* reaction Rh(MeCp)(chd)* → Rh(cyclo[CH2CHCHCHCHCH])(MeCp)* + H* on Rh(211) precovered with 1.7 (MeCp) per nm², 1.78 nm² cell, chd: 1,3-cyclohexadiene: optB88-vdW//rev-vdW-DF2 (remark: the same calculation in rev-vdW-DF2 missed its lab check on clean surfaces' barriers; the layer has a lower arrangement that the search missed; the barrier may be too high, as the path starts above the reactants' lowest state; the saddle has no imaginary mode on a rigid slab; DFT didn't follow the whole path) apparent activation barrier, referenced to the gas-phase reactant -1.50 eV
* the reaction Ir(EtCp)(chd)* → Ir(cyclo[CH2CHCHCHCHCH])(EtCp)* + H* on Ir(211) precovered with 7.7 NH per nm², 1.82 nm² cell, chd: 1,3-cyclohexadiene: optB88-vdW//rev-vdW-DF2 (remark: the same calculation in rev-vdW-DF2 missed its lab check on clean surfaces' barriers) apparent activation barrier, referenced to the gas-phase reactant -1.04 eV